Compound  Space group  Case  Theory  Remark  Substitution energy E$_{sub}$ [eV]
HfN$_{6}$NbZr$_{4}$  #156  P atom occupying a N lattice site (site 6 of 6), 1/18 substitution  r2SCAN+SOC  -  2.47
monocalcium aluminate (CaAl$_{2}$O$_{4}$)  #11  H atom occupying an O lattice site (site 3 of 4), 1/16 substitution  r2SCAN+rVV10  doubtful: it includes the strain energy of another functional's geometry  7.75
molybdenum phosphide (MoP)  #156  Ta atom occupying a Mo lattice site, 1/18 substitution  PBEsol  -  -0.30
NiRuSi$_{2}$Sr  #119  Pd atom occupying a Ni lattice site, 1/5 substitution  HSE06  -  -0.65
In$_{2}$RhS$_{4}$  #74  Cl atom occupying a S lattice site (next to 3 In and 1 Rh), 1/16 substitution  MS-PBEl  doubtful: it includes the strain energy of another functional's geometry  -0.17
Au$_{2}$Ba$_{5}$O$_{8}$  #139  Co atom occupying an Au lattice site, 1/4 substitution  r2SCAN  -  -0.88
Ba$_{2}$Bi$_{2}$O$_{7}$  #74  Ge atom occupying a Bi lattice site (site 1 of 2), 1/8 substitution  PET-MAD-S 1.6 (machine-learned potential)  -  -0.39
Fe5GaP  P4/mmm  Mn substituting for Fe (12-fold site), 1 in 20  r2SCAN  -  -0.17
Ag$_{2}$AsBaBi  #129  Rb atom occupying a Ba lattice site, 1/8 substitution  r2SCAN+rVV10  doubtful  1.82
indium monosulfide (InS)  #58  Ga atom occupying an In lattice site, 1/16 substitution  MACE-MPA-0+D3(BJ) (machine-learned potential)  doubtful: it relaxed to a cell whose proportions differ from the given one's by over 8%  0.13
HgIn$_{4}$P$_{4}$S  #160  As atom occupying a S lattice site, 1/4 substitution  PBEsol  -  1.50
silver(I) carbonate (Ag$_{2}$CO$_{3}$)  #11  Ir atom occupying an Ag lattice site, 1/12 substitution  r2SCAN+rVV10  -  2.85
ordered GaTe$_{0.625}$S$_{0.375}$  #156  Se atom occupying a S lattice site (site 2 of 3), 1/9 substitution  HSE06+D3(BJ)  -  0.11
CdP$_{4}$Si$_{2}$Zn  #82  Hg atom occupying a Cd lattice site, 1/5 substitution  r2SCAN+D4  -  0.60
Al$_{4}$Cu$_{2}$NiRu  #38  Cd atom occupying an Al lattice site (site 1 of 2), 1/16 substitution  AM05  doubtful: it includes the strain energy of another functional's geometry  1.41
As$_{2}$HgSn  #122  In atom occupying a Sn lattice site, 1/8 substitution  MACE-MPA-0 (machine-learned potential)  -  -0.25
GaPd$_{2}$RhSc$_{4}$  #166  Cu atom occupying a Pd lattice site, 1/8 substitution  SOGGA  doubtful: it includes the strain energy of another functional's geometry  1.10
Sr5Zn6  C2/m  Mg substituting for Zn (site 3 of 3), 1 in 18  r2SCAN  -  0.59
NbPtS$_{4}$  #164  Sb atom occupying a S lattice site (next to 3 Nb), 1/16 substitution  r2SCAN  doubtful: it includes the strain energy of another functional's geometry  1.94
IrLa  #194  Ba atom occupying a La lattice site, 1/16 substitution  BEEF-vdW  doubtful: it includes the strain energy of another functional's geometry  1.61
ordered Mg$_{0.5}$Zn$_{1.5}$Ga  #71  Ca atom occupying a Mg lattice site, 1/6 substitution  PBEsol  -  -1.02
Ta2Nb2CrC5  R-3m  Hf substituting for Ta, 1 in 8  PBEsol  -  -0.65
CaCu$_{2}$Zn$_{2}$  #139  Ag atom occupying a Zn lattice site, 1/10 substitution  HSE06  -  0.21
hexagonal zinc metatitanate  -  As atom occupying a Ti lattice site, 1/8 substitution  r2SCAN  -  7.51